We ran hybrid DFT (HSE06) on germanium substituting for gallium at the Pd(001)/GaN(0001) interface (1.42×10¹⁴ per cm²) (remark: a lone dopant may differ; an idealized interface; the same calculation in r2SCAN failed its lab check on Si and Ge) and found that its energy relative to the main interface site (in place of Ga, in the interior of GaN) is 1.73 eV, its energy relative to the main interface site (in place of Ga, in the third atomic layer of GaN) is 0.30 eV and its energy relative to the main interface site (in place of Ga, in the first atomic layer of GaN) is 0.00 eV.
When F as an interstitial at the interface of SiO2 on Si(111), abrupt model (1.95×10¹⁴ per cm²) is calculated with DFT (r2SCAN) (remark: another sort of site lies lower; energies inside the insulator are largely the cost of charging the slab; an idealized interface; this method failed its lab check), the energy relative to the main interface site (as an interstitial, in the interior of Si) is 1.33 eV, the energy relative to the main interface site (as an interstitial, in the interface) is 0.00 eV, the energy relative to the main interface site (in place of O, in the interface) is -0.66 eV, the energy relative to the main interface site (as an interstitial, in the interior of SiO2) is 2.77 eV and the energy relative to the main interface site (in place of O, in the interior of SiO2) is 0.68 eV.
We ran DFT (r2SCAN) on substitutional Ge on the Si site at the TaSi2(10-10)/Si(001) interface (1.12×10¹⁴ per cm²) (remark: the contact is strongly strained; an idealized interface; this method failed its lab check) and found that its energy relative to the main interface site (in place of Si, in the interior of Si) is 0.06 eV, its energy relative to the main interface site (in place of Si, in the sixth atomic layer of Si) is 0.05 eV, its energy relative to the main interface site (in place of Si, in the third atomic layer of Si) is 0.04 eV, its energy relative to the main interface site (in place of Si, in the second atomic layer of Si) is 0.00 eV, its energy relative to the main interface site (in place of Si, in the first atomic layer of Si) is 0.04 eV and its energy relative to the main interface site (in place of Si, in the interior of TaSi2) is 0.63 eV.
When interfacial Co_Ti in Ti5Si3(0001)/Si(111) (1.95×10¹⁴ per cm²) is calculated with DFT (r2SCAN) (remark: another sort of site lies lower; a nearly equal site gives another shift; the contact is strongly strained; an idealized interface; this method failed its lab check), the energy relative to the main interface site (in place of Si, in the interior of Si) is 2.06 eV, the energy relative to the main interface site (as an interstitial, in the interface) is -0.44 eV, the energy relative to the main interface site (in place of Ti, in the first atomic layer of Ti5Si3) is 0.00 eV, the energy relative to the main interface site (in place of Ti, in the third atomic layer of Ti5Si3) is 0.34 eV and the energy relative to the main interface site (as an interstitial, in the interior of Ti5Si3) is 0.12 eV.